Calculated properties

zincblende boron nitride, Ni interstitial, charge +2, 2 unpaired electrons | r²SCAN (remark: rough, as a distortion around the defect is nearly unstable) | k_stretch(Ni–B) for the 4 nearest B atoms: 19.2 eV/Å² | k_stretch(Ni–N) for the 6 nearest N atoms: 13.7 eV/Å²